Computed values

SevenNet-0 (machine-learned potential) run on cubic MgLuPdAg (F4̄3m) (remark: without LO-TO splitting) finished: highest-frequency Γ mode without LO–TO splitting = 200 1/cm
DFT-PBEsol run on orthorhombic TiMo₂VSi₄ (Pmm2) (remark: without LO-TO splitting) finished: highest-frequency Γ mode without LO–TO splitting = 440 1/cm
DFT-PBEsol run on rhombohedral InGa₃N₄ (R3m), +1.5% shear strain between [1-100] and [11-20] (remark: without LO-TO splitting) finished: highest-frequency Γ mode without LO–TO splitting = 710 1/cm
PET-MAD-S 1.6 (machine-learned potential) run on rhombohedral In₇As₂Sb₅ (R3m), +1.5% uniaxial strain along [11-20], other dimensions held (remark: without LO-TO splitting) finished: highest-frequency Γ mode without LO–TO splitting = 210 1/cm
SG4 run on tetragonal Cu₂ZnGeTe₄ (I4̄2m), +1.5% uniaxial strain along [100] (remark: without LO-TO splitting) finished: highest-frequency Γ mode without LO–TO splitting = 222 1/cm
DFT (r2SCAN) run on tetragonal SbTe (I4/mmm) (remark: without LO-TO splitting) finished: highest-frequency Γ mode without LO–TO splitting = 138 1/cm
hybrid DFT (HSE06) run on Sr2Mn2OTe2F2 (I4/mmm), -1% uniaxial strain along [110] (remark: without LO-TO splitting) finished: highest-frequency Γ mode without LO–TO splitting = 373 1/cm
DFT-PBEsol run on cubic Fr₂LuAgBr₆ (Fm3̄m) (remark: without LO-TO splitting) finished: highest-frequency Γ mode without LO–TO splitting = 184 1/cm
PET-OMat-S (machine-learned potential) run on tetragonal LaZn₂P₂ (I4/mmm) (remark: without LO-TO splitting) finished: highest-frequency Γ mode without LO–TO splitting = 259 1/cm
hybrid DFT (HSE06) run on trigonal Mg₂HgZn₅Se₈ (P3m1) (remark: without LO-TO splitting) finished: highest-frequency Γ mode without LO–TO splitting = 334 1/cm
DFT-PBEsol run on tetragonal Cu₂ZnHfS₄ (I4̄2m) (remark: without LO-TO splitting) finished: highest-frequency Γ mode without LO–TO splitting = 368 1/cm
DFT-PBEsol run on lithium niobate-type ZnGeO₃ (remark: without LO-TO splitting) finished: highest-frequency Γ mode without LO–TO splitting = 714 1/cm
DFT-PBEsol run on rhombohedral Ti₂CO (R3m) (remark: without LO-TO splitting) finished: highest-frequency Γ mode without LO–TO splitting = 714 1/cm
DFT (r2SCAN) run on trigonal Mg₃Hg₂ZnS₆ (P3m1) (remark: without LO-TO splitting) finished: highest-frequency Γ mode without LO–TO splitting = 406 1/cm
DFT-PBEsol run on TiMoGe2Si2 (Amm2), +2% uniaxial strain along [001] (remark: without LO-TO splitting) finished: highest-frequency Γ mode without LO–TO splitting = 337 1/cm
SevenNet-l3i5+D3(BJ) (machine-learned potential) run on Sc4Se3SCl4 (Fmm2), -2% biaxial strain in the (001) plane (remark: without LO-TO splitting) finished: highest-frequency Γ mode without LO–TO splitting = 321 1/cm